* CdZnTe2(100) [P-4m2] [zincblende (110)] on GeO2(110) [P42/mnm]: r2SCAN+rVV10 work of separation 0.848 J/m², shortest distance across 2.26 Å, interface dipole -0.952 eV
* Cu(100) [Fm-3m] on MgTe2(100) [Pa-3]: r2SCAN+rVV10 (remark: this method failed a lab check: work of separation) work of separation 1.20 J/m²
* NiGe on top of Si(110): r2SCAN interface energy 0.650 J/m²
* Fm-3m MgSe(100) on Fd-3m Ge(110), fit 4: r2SCAN+rVV10 work of separation 0.479 J/m², shortest distance across 2.51 Å, interface dipole -1.39 eV